Computed values

When Ca$_3$Sc$_2$TaN$_6$ (C2/m) is calculated with r2SCAN, the net magnetic moment μ is 0.00 μB per atom. We ran r2SCAN on Ca6As2NS (P21/c) and found that its net magnetic moment μ is 0.10 μB per atom. We ran r2SCAN+U on Ba$_2$Ce$_2$O$_5$ (C2/m) and found that its net magnetic moment μ is 0.00 μB per atom. We ran r2SCAN+rVV10 on Sr$_8$Ag$_2$P (C2/m) and found that its net magnetic moment μ is 0.08 μB per atom. When Ti$_4$Au$_2$Ga$_5$ (P2/m) is calculated with r2SCAN, the net magnetic moment μ is 0.00 μB per atom. We ran r2SCAN+U on CrVO$_4$ (chromium(III) vanadate) (C2/m) and found that its net magnetic moment μ is 0.50 μB per atom. We ran r2SCAN on Pd$_4$AgAu (P2/c) and found that its net magnetic moment μ is 0.09 μB per atom. When CsUTe$_6$ (Pnma) is calculated with r2SCAN+rVV10, the net magnetic moment μ is 0.25 μB per atom.